Q: What does r²SCAN give for the Mo Σ3(112) GB with a vacancy at the tight site (2× supercell)?
A: The excess volume is 0.496 Å and the specific resistance is 0.83 fΩ m².